Simulation summary

When the reaction Ga-O + CH3OH → Ga-OCH3 + H-O of one molecule with one Ga-O bond in amorphous InGaZnO4 (at one 1.84 Å bond picked for a low product, with the attacked Ga bonded to 4 O, and the leaving O to 2 Ga and 1 Zn at angles of 111° and 123° to the bond, before the molecule comes) is calculated with r2SCAN+rVV10 (remark: a learned potential made the glass), the Bader charge of the attacked Ga is 1.89 e and the Bader charge of the leaving O is -1.30 e.